DFT results

We ran PBEsol+SOC on LuPd2Sb (Fm-3m) and found that its calculated VBM–CBM gap is 0.0 eV.
When ordered Zn0.25Cd0.75Te0.25Se0.75 (R3m, no. 160) is calculated with HSE06, the calculated smallest valence-to-conduction band gap at the same k-point is 1.481 eV and the harmonic mean of the directional hole effective masses is 0.270 m_0.
We ran r2SCAN on Zr3Rh2PdAl3 (P-62m, no. 189) and found that its formation energy per atom is -0.9 eV atom⁻¹.
When TaW2Al (Fm-3m, no. 225) is calculated with PBEsol, the formation energy per atom is 0.1 eV atom⁻¹.
When Zn3SiGe2C3S3 (P31m, no. 157) (P31m order with 67% unlike pairs) is calculated with r2SCAN, the lattice parameter a is 5.842 Å, the cell parameter along the c axis is 5.978 Å, the mass per unit volume is 4.715 g/cc and the mean nearest-neighbour distance is 2.054 Å.
We ran r2SCAN+D3(BJ) on C4H16Cl6N2Pt (Immm) (-1.6% uniaxial strain along [100]) and found that its lattice parameter a is 6.842 Å, its lattice constant b is 10.02 Å, its cell parameter along the c axis is 11.12 Å, its mass per unit volume is 2.179 g/cc, its mean nearest-neighbour distance is 1.374 Å and its shortest Pt–neighbor distance in the first coordination shell is 2.332 Å.
We ran PBEsol+D3 on KAgZnO2 (C2/m, no. 12) and found that its calculated VBM–CBM gap is 0.0 eV.
When RuNi2Cu3 (Pm) is calculated with PBEsol, the density of states within about 0.2 eV of the Fermi energy is 1.052 states/eV per atom.
When TiWNi2Si2 (P2_1/m, no. 11) is calculated with r2SCAN, the formation energy per atom is -0.6 eV atom⁻¹.
When NiPdAuZn3 (I4/mmm, no. 139) (+0.75% biaxial strain in the (110) plane) is calculated with HSE06, the density of states within about 0.4 eV of the Fermi energy is 0.234 states/eV per atom, the strain energy Es is 1.065 meV per atom and the ⟨σ∥⟩ (tension positive) is 1.689 GPa.
When Ni2In-type SrF2 is calculated with r2SCAN-L, the calculated smallest valence-to-conduction band gap at the same k-point is 6.465 eV.
We ran r2SCAN on Pd6AuCu (P4/mmm, no. 123) (-1.2% uniaxial strain along [001]) and found that its average Poisson strain is 0.520 %.
When MnGe4Se5 (I4, no. 79) is calculated with HSE06 (remark: not the ground state), the magnetization M is 0.5 Bohr magnetons per atom.
We ran r2SCAN on CoPdO3 (R3) (R3 order with 62% unlike pairs) and found that its volume per atom is 10 Å3/atom.
We ran GW (G0W0 from PBE) on ordered ZnSn0.5Ge0.5O3 (R3, no. 146) and found that its calculated smallest valence-to-conduction band gap at the same k-point is 3.154 eV.
When CuMnO2 (P-1) is calculated with LDA+U, the magnetization M is 0.0 Bohr magnetons per atom.